Simulation summary

* trimethylsilylated α-cristobalite SiO2(101) (2.4 OSiMe3/nm², 2.4 OH/nm²), S atom (bonded to C and Si of the surface) of reacted atomic S (turned into CH3S (with CH3 from the slab, on Si)), adsorption density 0.61 nm⁻²: PBEsol ΔSCF on r2SCAN+rVV10 geometries (remark: not checked against measurements; one of several forms of this termination; other products may be lower) core-level S 2p3/2 binding-energy shift (relative to S bonded to 2 H in gaseous H2S) -2.97 eV
* amorphous InGaZnO4 of low density (4.75 g/cm³), Zn atom (neighbours O at 1.93, 1.93 and 2.00 Å; H at 1.75 Å; nearest metal Ga at 2.85 Å; 1.75 Å from the defect) at an O vacancy holding one H (charge 0; as H on metal; the missing O was bonded to 3 In; nearest metals In at 1.8 Å, In at 2.0 Å, In at 2.2 Å, Zn at 3.1 Å and Zn at 3.3 Å): LAK on r2SCAN geometries (remark: a learned potential made the glass; it may ionize in a larger cell; this form is never the stable one in HSE06) net s spin on the atom (in its PAW sphere) 0.013 electrons, net p spin on the atom (in its PAW sphere) 0.020 electrons, net d spin on the atom (in its PAW sphere) 0.008 electrons
* gas-phase ion-pair formation e⁻ + MnEt(CO)4 → MnEt(CO)3⁻ + CO⁺ + e⁻: PBE0-D3(BJ)//ωB97X-D3(BJ) (remark: not checked against measurements; the double hybrid and the other functionals disagree) thermochemical threshold energy at 0 K 13.89 eV
* the aqueous cleavage of the Si-N bond of Si(NH2)3-NH2 (a cluster model of silicon nitride) by HF2⁻, 4 further explicit waters, etchant at 1 mol/L, associative path: LC-ωPBE-D3(BJ)/SMD//B3LYP-D4 (remark: this method missed its lab check; ωB97M-V's Si-N barriers are far below those from measured etch rates) Gibbs energy barrier at 25 °C (largest rise from the reactants or any minimum reached first) 31.0 kJ/mol, log10 of the Eyring rate per bond in s⁻¹ (25 °C, 1 mol/L of etchant) 7.4
* amorphous oxide of In and Ga in the atomic ratio 2:1, Ga atom (bonded to 6 O; 3.89 Å from the defect) at interstitial H (charge -1; as H on metal; nearest metals In at 1.9 Å, In at 2.0 Å, In at 2.3 Å, Ga at 3.2 Å and In at 3.3 Å): r²SCAN (remark: such values missed their lab check; a learned potential made the glass; usually not the lowest form at this charge) quadrupole coupling C_Q of ⁷¹Ga -21.9 MHz, field-gradient asymmetry η 0.50
* amorphous oxide of Ga and Zn in the atomic ratio 5:1, Ga atom (bonded to 4 O; 3.72 Å from the defect) at interstitial H (charge +1; as a hydroxyl; nearest metals Ga at 2.4 Å, Ga at 2.5 Å, Ga at 2.5 Å, Zn at 3.0 Å and Ga at 3.1 Å): r²SCAN (remark: not checked against measurements; a learned potential made the glass; without the cell's charged background, about 0.2 eV higher per unit of positive charge; with the core hole its sign may differ) initial-state Ga 1s binding-energy shift (relative to its element's mean in the defect-free film) 0.17 eV, initial-state Ga 1s binding-energy shift (relative to the same atom without the defect) 0.07 eV
* Re in P63/mmc, pure shear stress on the (0001) plane in the [1-100] direction: r²SCAN (remark: in r2SCAN the structure is unstable, or nearly so, even before it's strained) volume change (at 1.4% shear strain) 0.0 %, volume change (at 3.5% shear strain) 0.1 %, volume change (at 5.2% shear strain) 0.2 %, volume change (at 6.1% shear strain) 0.3 %, volume change (at 7% shear strain) 0.4 %, volume change (at 7.9% shear strain) 0.5 %
* bond scission in adsorbed CH3CH(CH3)NCHCH3 yielding CH3CH(CH3)NCCH3* + H* on the Ni/Si termination of NiSi(010) (Miller indices for b < a < c): RPBE//rev-vdW-DF2 (remark: not checked against measurements) reaction energy (each species adsorbed separately) -0.01 eV